Calculations on ZnSiPAs in R3m with PBEsol+D3(BJ) yield a density of states at the Fermi level of 0.278 states/eV per atom and a ⟨vF⟩ of 4.513 10⁵ m/s.
Calculations on InGa3Se4 in P3m1 with r2SCAN+D3(BJ) yield a formation energy of -0.66 eV/atom.